Calculated properties

Calculations on CH₂CH₂I adsorbed on Ir(111) with a precoverage of 2.9 CH₂CHCH₂ nm⁻² (in-plane cell area 1.03 nm²) with rev-vdW-DF2 (remark: this method missed its lab check on clean surfaces; the layer rearranges into a higher form than its reference, and a lower one may exist) yield an E_f [CH₄(g)/HI(g)/H₂(g) reference] of 0.95 eV and a shift in adsorption energy vs. the clean surface (positive if weaker) of 0.54 eV.

Calculations on Liᵢ-Zn_Ga in monoclinic Ga₂O₃ (charge +1, spin 1/2, on the Ga site with 4 O at a mean 1.84 Å, about C1 symmetry, nucleus: Ga with 4 O at 1.82 to 1.88 Å, 3.12 Å from the atom with the most spin) with HSE06 (remark: the isotropic part lacks core polarization) yield an A_iso(⁶⁹Ga) of -33.4 MHz and a b(⁶⁹Ga) (axial hf term, A∥ = a + 2b) of 0.69 MHz.

With r2SCAN+rVV10, we obtain for the reaction N-H* + InMe3 → N-InMe2* + CH4 (first ligand exchange) on amorphous Si3N4 with 4.3 NH2 and 4.3 NH per nm² (in-plane supercell area of 1.16 nm²) (remark: its edge-sharing tetrahedra may be unusually reactive; one patch of a glass that a learned potential made) a position of the slab's highest filled level on the vacuum scale following the reaction and release of any volatile product of -4.73 eV, a slab ε_LUMO referenced to the vacuum level (after the step, any evolved gas removed) of -1.12 eV and an outward dipole of the supercell after the reaction and removal of any gaseous by-product, minus that of the pre-reaction surface of -0.18 e Å.

With ωB97M-V//ωB97X-D3(BJ), we obtain for the gas-phase dissociative ionization e⁻ + Ru(vtms)(CO)3 → Ru(vtms)(CO)2⁺ + CO + 2 e⁻ (vtms: vinyltrimethylsilane) (remark: not checked against measurements; far from the other functionals) a thermochemical threshold at 0 K of 7.84 eV.

With G0W0@ωB97X-D3(BJ)//ωB97X-D3(BJ), we obtain for gaseous HfCl3(OCH2CF3) (name: trichloro(2,2,2-trifluoroethoxo)hafnium) (remark: not checked against measurements) a binding energy of the occupied level numbered 13 from the HOMO, degenerate sets counted once of 17.4 eV, a binding energy of the occupied level numbered 14 from the HOMO, degenerate sets counted once of 17.5 eV, a binding energy of the occupied level numbered 15 from the HOMO, degenerate sets counted once of 19.7 eV, a binding energy of the occupied level numbered 16 from the HOMO, degenerate sets counted once of 20.7 eV, a binding energy of the occupied level numbered 17 from the HOMO, degenerate sets counted once of 22.9 eV and a binding energy of the occupied level numbered 18 from the HOMO, degenerate sets counted once of 24.8 eV.

Calculations on cleavage along the (100) plane of tetragonal ZrO₂ (space group P4₂/nmc, #137) (tetragonal phase, cleaved across a 1.80 Å interplanar gap, both faces terminated by mixed Zr and O layers) with r2SCAN yield a rigid-body separation energy E_sep at a crack opening of 0.15 Å of 0.170 J m⁻², a rigid-body separation energy E_sep at a crack opening of 0.3 Å of 0.559 J m⁻², a rigid-body separation energy E_sep at a crack opening of 0.45 Å of 1.039 J m⁻², a rigid-body separation energy E_sep at a crack opening of 0.49 Å of 1.172 J m⁻², a rigid-body separation energy E_sep at a crack opening of 0.6 Å of 1.535 J m⁻² and a rigid-body separation energy E_sep at a crack opening of 0.8 Å of 2.150 J m⁻².

With DD-PBE0 on HSE06 geometries, we obtain for Mg on Ga's site next to a vacancy of P in zinc-blende GaP (space group F-43m) (charge -1, spin 1/2, about Cs symmetry, nucleus: Ga with 3 P at 2.38 to 2.41 Å, with the most spin) a site spin magnetisation (Voronoi-cell integration) of 0.348 electrons.

Calculations on a surface Hf atom (bonded to 5 O, and to Cl of the adsorbate; 0.8 Å below the adsorbate-free surface's top heavy atom; one of 2 alike) beside intact adsorbed TiCl4 on pristine (001) facet of m-HfO₂ (0.95 nm⁻² coverage) with r2SCAN ΔSCF on r2SCAN+rVV10 geometries (remark: its lab check passed, but had no case like this; the surface is metastable, as it has a lower form; its calibration, in a metal, may not carry over; at best metastable, as a reacted form is lower; less sure for a transition metal in a compound) yield an EB(Hf 4f7/2) (adsorbate-free surface E_vac = 0, calibrated to one experimental line) of 22.07 eV.